Calculated properties

At the PET-OMAD-S (machine-learned potential) level, Hf2SiGeS2 in P-4m2 shows a transverse elastic wave velocity in the polycrystal of 3.036 km/s and an elastic Debye temperature θ<sub>D</sub> of 393.8 K.

According to GGA-PBEsol, AlBPSb in P3m1 (+2.4% uniaxial strain along [0001]) has a transverse elastic wave velocity in the polycrystal of 3.803 km/s and an elastic Debye temperature θ<sub>D</sub> of 464.3 K.

At the GGA-PBEsol level, zinc-blende gallium(III) antimonide in F-43m ((001)-plane biaxial strain: -2.4%) shows a transverse elastic wave velocity in the polycrystal of 2.328 km/s and an elastic Debye temperature θ<sub>D</sub> of 254.9 K. Experiment gives unstrained GaSb (F-43m) a transverse speed of sound of 2.52 km/s. Experiment gives unstrained GaSb (zincblende, F-43m) a Debye temperature of 274 K (200 K, calorimetric).

At the PET-OMAD-S (machine-learned potential) level, ordered KBr<sub>0.25</sub>Cl<sub>0.75</sub> in Pm-3m shows a transverse elastic wave velocity in the polycrystal of 2.032 km/s and an elastic Debye temperature θ<sub>D</sub> of 212.8 K.

According to GGA-PBEsol, ordered Ga<sub>0.5</sub>Al<sub>0.5</sub>P in P3m1 has a transverse elastic wave velocity in the polycrystal of 3.838 km/s and an elastic Debye temperature θ<sub>D</sub> of 466.3 K.

According to GGA-PBEsol, CuAu-ordered Ga<sub>0.5</sub>Al<sub>0.5</sub>N has a transverse elastic wave velocity in the polycrystal of 4.848 km/s and an elastic Debye temperature θ<sub>D</sub> of 723.1 K.

At the GGA-PBEsol level, ordered Sc<sub>0.5</sub>Al<sub>0.5</sub>N in P4/nmm ((001)-plane biaxial strain: +2.4%) shows a transverse elastic wave velocity in the polycrystal of 6.115 km/s and an elastic Debye temperature θ<sub>D</sub> of 925.3 K.

According to GGA-PBEsol, BeSeTeZn in R3m ((0001)-plane biaxial strain: -1%) has a transverse elastic wave velocity in the polycrystal of 2.555 km/s and an elastic Debye temperature θ<sub>D</sub> of 303.2 K.